Calculated properties

KRbAuBr3I (space group Pm) by r2SCAN -> lowest optical phonon at the zone centre (negative if imaginary) 39.02 cm⁻¹
Heusler TiCu₂Al, -1% biaxial strain in the (110) plane by HISS -> lowest optical phonon at the zone centre (negative if imaginary) 148.8 cm⁻¹
antiperovskite Mn3PtN (space group Pm-3m) by SevenNet-0 (machine-learned potential) (remark: not the ground state) -> lowest optical phonon at the zone centre (negative if imaginary) 55.35 cm⁻¹
Ti3S5Se (space group R3) by rVV10 -> lowest optical phonon at the zone centre (negative if imaginary) 85.45 cm⁻¹
MgCd₂HgS₄ (space group Pm, no. 6) by PET-MAD-S 1.6 (machine-learned potential) -> lowest optical phonon at the zone centre (negative if imaginary) 28.81 cm⁻¹
In₂SnSTe₂ (space group P3m1, no. 156) by rev-vdW-DF2 -> lowest optical phonon at the zone centre (negative if imaginary) 50.30 cm⁻¹
Ru₃PtAl₄ (space group Pmmm, no. 47) by MACE-MPA-0 (machine-learned potential) -> lowest optical phonon at the zone centre (negative if imaginary) 99.27 cm⁻¹
monoclinic Cu₂GeS₃, +1.5% biaxial strain in the (001) plane, other dimensions held by PET-OMat-S (machine-learned potential) -> lowest optical phonon at the zone centre (negative if imaginary) 60.13 cm⁻¹
ZrPtSe2Te2 (space group P3m1), +1.5% uniaxial strain along [11-20] by r²SCAN+D3(BJ) -> lowest optical phonon at the zone centre (negative if imaginary) 27.04 cm⁻¹
KIrSe₂ (space group P3̄m1, no. 164) by r2SCAN -> lowest optical phonon at the zone centre (negative if imaginary) 99.54 cm⁻¹, mean electronic relative permittivity 8.771, long-wavelength refractive index (mean over directions) 2.962
CaCu₂AlS₄ (space group I4̄2m, no. 121) by PBEsol -> lowest optical phonon at the zone centre (negative if imaginary) 37.38 cm⁻¹
Pb₂Si₃Ge₅ (space group R3m, no. 160) by r2SCAN (remark: metallic, and in good metals electrons carry most of the heat; the lattice part leaves out scattering by electrons, so may be too high) -> lowest optical phonon at the zone centre (negative if imaginary) 27.40 cm⁻¹, mean lattice thermal conductivity at 300 K 11.70 W/(m K), lattice thermal conductivity across the c axis at 300 K 14.90 W/(m K), mean lattice thermal conductivity at 300 K with a single isotope of each element 12.69 W/(m K)
MgZnPbSnS4 (space group P2/m), +2.4% uniaxial strain along [010] by PBEsol -> lowest optical phonon at the zone centre (negative if imaginary) 31.58 cm⁻¹
In₄TeSe₂S (space group Cm, no. 8) by r²SCAN+D3(BJ) -> lowest optical phonon at the zone centre (negative if imaginary) 39.91 cm⁻¹
Ga₂In₂Te₅Se (space group Cm, no. 8) by rVV10 -> lowest optical phonon at the zone centre (negative if imaginary) 21.91 cm⁻¹
Ba₂ZnSeO₆ (space group Fm3̄m, no. 225), +2.4% biaxial strain in the (001) plane, other dimensions held by vdW-DF3-opt1 -> lowest optical phonon at the zone centre (negative if imaginary) 69.97 cm⁻¹
In₃Ga₂P₂Sb₃ (space group C2, no. 5), -0.8% biaxial strain in the (010) plane by r2SCAN -> lowest optical phonon at the zone centre (negative if imaginary) 61.29 cm⁻¹
InGa₂N₂As (space group Imm2, no. 44), -1.5% biaxial strain in the (001) plane by PBEsol -> lowest optical phonon at the zone centre (negative if imaginary) 59.97 cm⁻¹
BiSeO (space group I4/mmm, no. 139) by SevenNet-0 (machine-learned potential) -> lowest optical phonon at the zone centre (negative if imaginary) 47.25 cm⁻¹
KAlS₂ (space group I4̄m2, no. 119) by PBEsol -> lowest optical phonon at the zone centre (negative if imaginary) 110.1 cm⁻¹, mean electronic relative permittivity 4.372, long-wavelength refractive index (mean over directions) 2.091, birefringence (extraordinary less ordinary index) -0.105
YPt2Sn (space group Fm-3m) by PBEsol -> lowest optical phonon at the zone centre (negative if imaginary) 41.56 cm⁻¹
In₃Ga₃As₂Bi₄ (space group Pmm2, no. 25) by r2SCAN (remark: metallic, and in good metals electrons carry most of the heat; the lattice part leaves out scattering by electrons, so may be too high) -> lowest optical phonon at the zone centre (negative if imaginary) 19.26 cm⁻¹, mean lattice thermal conductivity at 300 K 2.988 W/(m K), mean lattice thermal conductivity at 300 K with a single isotope of each element 2.996 W/(m K)
HfTiSn2C4 (space group P3m1) by PBEsol -> lowest optical phonon at the zone centre (negative if imaginary) 59.17 cm⁻¹
SrHgIn2Ge (space group I4mm) by PET-MAD-S 1.6 (machine-learned potential) -> lowest optical phonon at the zone centre (negative if imaginary) 32.35 cm⁻¹
AgTaCu2 (space group P-6m2) by HSE06 -> lowest optical phonon at the zone centre (negative if imaginary) 50.50 cm⁻¹
Cd₂Hg₃Te₅ (space group I4̄m2, no. 119) by PBEsol -> lowest optical phonon at the zone centre (negative if imaginary) 21.12 cm⁻¹
full-Heusler YPd₂Sn, at 10 GPa by PET-OMAD-S (machine-learned potential) -> lowest optical phonon at the zone centre (negative if imaginary) 95.06 cm⁻¹
PbO (space group P42/mnm) by WC -> lowest optical phonon at the zone centre (negative if imaginary) -233.4 cm⁻¹
Ti₃TaMoAl (space group I4/mmm, no. 139) by EAM (force field) (remark: doubtful: it relaxed to a cell whose proportions differ from the given one's by over 8%) -> lowest optical phonon at the zone centre (negative if imaginary) 88.47 cm⁻¹
RuPt (space group P4/mmm, no. 123), +1.8% shear strain between [100] and [001] by PBEsol -> lowest optical phonon at the zone centre (negative if imaginary) 160.4 cm⁻¹
Mo₃S₄SeTe (space group Cm, no. 8), at 6 GPa by r²SCAN+D3(BJ) -> lowest optical phonon at the zone centre (negative if imaginary) 101.7 cm⁻¹
Pb₃CdSnTe₅ (space group R3m, no. 160) by PET-OMAD-S (machine-learned potential) -> lowest optical phonon at the zone centre (negative if imaginary) 32.19 cm⁻¹